Q: What does DFT (PBEsol) give for a carbon–silicon defect pair (CGe–SiGe) in diamond-cubic germanium (C_3v configuration in the 0 charge state, lattice constants fixed at measured values)?
A: The Si-C bond distance at the defect in the 64-site cell with one k-point is 1.983 Å.